DFT results

When the (100) surface plane of Zn2NI (Pnma) (t_film = 9.5 Å) is calculated with PBEsol, the γ_surf is 0.64 J m⁻².

We ran HSE06 on the (111) surface plane of Ag2Pd6B (Fm-3m) (t_film = 13.9 Å) (remark: doubtful: it includes the strain energy of another functional's geometry) and found that its γ_surf is 1.09 J m⁻².

When the (11-20) surface plane of RhKSe2 (R3m) (t_film = 5.7 Å) is calculated with PBEsol, the γ_surf is 0.70 J m⁻².

We ran AM05 on the (001) surface plane of Cu8Ni (I4/mmm) (t_film = 5.3 Å) (remark: doubtful: it includes the strain energy of another functional's geometry) and found that its γ_surf is 2.27 J m⁻².

We ran HISS on the (001) surface of La2Rh2Zn (C2/c) (11.5 Å film) (remark: doubtful: it includes the strain energy of another functional's geometry) and found that its γ_surf is 1.24 J m⁻².

We ran r²SCAN on the (010) surface plane of Ga4Ni2Ca3 (C2/m) (t_film = 4.3 Å) and found that its γ_surf is 0.98 J m⁻².

When the (010) surface of SrLaCuTe3 (P21/m) (6.6 Å film) is calculated with HSE06, the γ_surf is 0.60 J m⁻².

We ran HSE06 on the (110) surface plane of In2PBi (I-42d) (t_film = 4.5 Å) (remark: doubtful: it includes the strain energy of another functional's geometry) and found that its γ_surf is 0.33 J m⁻².

When the (100) surface of LaPdAuGe2 (P4/nmm) (6.6 Å film) is calculated with r²SCAN, the γ_surf is 1.15 J m⁻².

When the (110) surface of Sn4GeTe5 (I4) (13.9 Å film) is calculated with PET-OMAD-S (machine-learned potential), the γ_surf is 0.33 J m⁻².

When the (10-10) surface of Zn3Se2Te (P63mc) (7.1 Å film) is calculated with PBEsol, the γ_surf is 0.30 J m⁻².

When the (110) surface plane of In2AuPt2La3Mg (Amm2) (t_film = 8.0 Å) is calculated with r2SCAN+SOC (remark: doubtful: it includes the strain energy of another functional's geometry), the γ_surf is 1.11 J m⁻².

We ran HSE12s on the (110) surface of ZrNbN (P4/nmm) (9.3 Å film) (remark: doubtful: it includes the strain energy of another functional's geometry) and found that its γ_surf is 1.97 J m⁻².

We ran PET-OMat-S (machine-learned potential) on the (100) surface of CoMnS3 (P21/m) (17.0 Å film) and found that its γ_surf is 0.54 J m⁻².

We ran r2SCAN+SOC on the (11-20) surface of Ti2RhC (R-3m) (5.9 Å film) (remark: doubtful: it includes the strain energy of another functional's geometry) and found that its γ_surf is 2.42 J m⁻².

We ran r2SCAN+SOC on the (100) surface plane of RuV7 (I4/mmm) (t_film = 8.4 Å) (remark: doubtful: it includes the strain energy of another functional's geometry) and found that its γ_surf is 2.82 J m⁻².